Calculated properties

Task: estimate the DFT-r2SCAN result for Fe2PtPd (P4/mmm) (+1.6% biaxial strain in the (001) plane).
Answer: magnetic moment 1.79 Bohr magnetons per atom

Task: estimate the r2SCAN+D4 result for MgCaSi$_{2}$N$_{4}$ (I$\bar{4}$).
Answer: average volume per atom 11.2 Å3/atom

Task: estimate the DFT-PBEsol result for Sr4GeSn (R-3m).
Answer: bulk modulus B 28 GPa

Q: What does HISS give for PtRh$_{2}$LaB (P4/mmm)?
A: The average volume per atom is 15.6 Å3/atom.

Q: What does r2SCAN-L give for AlPd$_{2}$Mg$_{2}$ (Immm) (remark: doubtful: it includes the strain energy of another functional's geometry)?
A: The enthalpy of formation is -0.60 eV atom⁻¹.

Q: What does evGW@r2SCAN give for ZrK$_{2}$Cl$_{2}$I$_{4}$ (C2/m)?
A: The calculated smallest direct gap is 4.531 eV.

Q: What does DFT-PBEsol give for PtTa$_{3}$N (Pm$\bar{3}$m)?
A: The softest optical mode frequency at q = 0 (negative if unstable) is 89.59 1/cm.

Q: What does PBEsol+DMFT give for 1T-niobium diselenide (+5.4% shear strain between [11-20] and [0001])?
A: The maximum dynamically screened moment of a d shell in the paramagnetic state is 0.186 μB, the largest instantaneous d-shell magnetic moment is 1.715 μB and the quasiparticle mass enhancement factor m*/m$_{b}$ is 1.137.

Task: estimate the DFT-r2SCAN result for InNi$_{3}$N (Pm$\bar{3}$m).
Answer: electronic density of states near the Fermi level (within about 0.2 eV) 0.347 states/eV per atom

Task: estimate the MACE-MPA-0 (machine-learned potential) result for LaCu2In3 (P6/mmm).
Answer: isotropic shear modulus μ (Hill approximation) 31.93 GPa, VRH-averaged elastic modulus E 83.12 GPa, single-crystal elastic constant C11 105.0 GPa, single-crystal elastic constant C12 42.58 GPa, single-crystal elastic constant C13 55.48 GPa and single-crystal elastic constant C33 113.9 GPa

Q: What does DFT-HSE06 give for ordered ZrS$_{0.5}$Se$_{1.25}$Te$_{0.25}$ (P3m1)?
A: The electronic density of states near the Fermi level (within about 0.4 eV) is 0.150 states/eV per atom.

Task: estimate the CHGNet 0.3.0 (machine-learned potential) result for WRb$_{3}$O$_{3}$F$_{3}$ (R3).
Answer: softest optical mode frequency at q = 0 (negative if unstable) 43.41 1/cm